C15 LaNi2 (Fd-3m, cubic), +1.5% biaxial strain in the (111) plane by LDA -> electronic DOS in a window of about ±0.2 eV centered on the Fermi energy 0.576 states/eV per atom
ZrTiSi2 (Pmmm) by SCAN -> electronic DOS in a window of about ±0.2 eV centered on the Fermi energy 0.460 states/eV per atom, mean magnitude of the group velocity on the Fermi surface 4.734 10⁵ m/s
BaVSe3 (P6_3/mmc, hexagonal), spins alternating (0001) planes by PBEsol -> electronic DOS in a window of about ±0.2 eV centered on the Fermi energy 0.933 states/eV per atom, maximum spin magnetic moment on a single atom 0.736 μB, total energy referenced to the ferromagnetically initialised calculation 33.63 meV per V atom
layered perovskite Sr2MoO4, +0.8% biaxial strain in the (100) plane by PBE -> electronic DOS in a window of about ±0.2 eV centered on the Fermi energy 0.351 states/eV per atom
Cu2AuIn (F-43m, cubic), at 12 GPa by r2SCAN+D3(BJ) -> electronic DOS in a window of about ±0.2 eV centered on the Fermi energy 0.237 states/eV per atom, mean magnitude of the group velocity on the Fermi surface 13.84 10⁵ m/s
CuCl2 (P21/c) by LDA (remark: doubtful: it relaxed to a cell whose proportions differ from the given one's by over 8%) -> electronic DOS in a window of about ±0.2 eV centered on the Fermi energy 1.087 states/eV per atom
GaAlNSb (R3m, rhombohedral) by LDA (remark: doubtful) -> electronic DOS in a window of about ±0.2 eV centered on the Fermi energy 0.248 states/eV per atom, mean magnitude of the group velocity on the Fermi surface 9.073 10⁵ m/s
TiHf2NbC4 (C2/m, monoclinic) by PBE -> electronic DOS in a window of about ±0.2 eV centered on the Fermi energy 0.233 states/eV per atom
FeCoPtNi5 (P4/mmm, tetragonal) by PBEsol -> electronic DOS in a window of about ±0.2 eV centered on the Fermi energy 1.183 states/eV per atom, spin polarisation of the electronic states near the Fermi level -69.36 %, maximum spin magnetic moment on a single atom 2.827 μB
SnReS4 (P-6m2) by LDA -> electronic DOS in a window of about ±0.2 eV centered on the Fermi energy 0.384 states/eV per atom
NbCoCu (Imma, orthorhombic) by PBEsol -> electronic DOS in a window of about ±0.2 eV centered on the Fermi energy 1.286 states/eV per atom, spin polarisation of the electronic states near the Fermi level 4.69 %, maximum spin magnetic moment on a single atom 0.186 μB
ordered W0.875Mo0.125 (P-4m2, tetragonal), -1.5% uniaxial strain along [110] by r2SCAN -> electronic DOS in a window of about ±0.2 eV centered on the Fermi energy 0.304 states/eV per atom, strain energy per atom 3.671 meV per atom, applied uniaxial stress (σ > 0 for tension) -4.821 GPa
gallium arsenide (P6_3/mmc, hexagonal) by PBEsol -> electronic DOS in a window of about ±0.2 eV centered on the Fermi energy 0.413 states/eV per atom, mean magnitude of the group velocity on the Fermi surface 9.008 10⁵ m/s
CoPt2Ni (Pmmm, orthorhombic), -4.5% biaxial strain in the (001) plane, other dimensions held by PBEsol -> electronic DOS in a window of about ±0.2 eV centered on the Fermi energy 1.136 states/eV per atom, mean magnitude of the group velocity on the Fermi surface 3.287 10⁵ m/s, spin polarisation of the electronic states near the Fermi level -31.23 %, maximum spin magnetic moment on a single atom 1.815 μB, strain energy per atom 116.1 meV per atom, average in-plane stress (tensile positive) -34.60 GPa
WMo (Cmmm), -1.2% biaxial strain in the (001) plane by LAK -> electronic DOS in a window of about ±0.2 eV centered on the Fermi energy 0.455 states/eV per atom, average in-plane stress (tensile positive) -5.889 GPa
In2Bi2Te3 (R-3m, rhombohedral), on the lattice of Al2Bi2Te3 by LDA -> electronic DOS in a window of about ±0.2 eV centered on the Fermi energy 0.362 states/eV per atom